Simulation summary

Task: estimate the r2SCAN meta-GGA result for Bi on Ge's site next to Bi on Ge's site in diamond-cubic Ge (space group Fd-3m) (at the measured lattice, charge 0, atom: Bi with 6 Ge at 2.66 to 3.21 Å and 1 Bi at 3.30 Å, part of the defect).
Answer: ground-state q_Bader(Bi) 0.12 e